First-principles data

Al1 Ru2 W1 [Fm-3m, cubic] by PBEsol => bulk elastic modulus 280 GPa
ordered AlP0.375As0.625 [Pm, monoclinic], -3.6% strain along [001], no Poisson relaxation by LDA => hole conductivity effective mass (directional harmonic mean) 0.283 m_e, strain energy 13.99 meV/atom, uniaxial stress σ (positive in tension) -5.907 GPa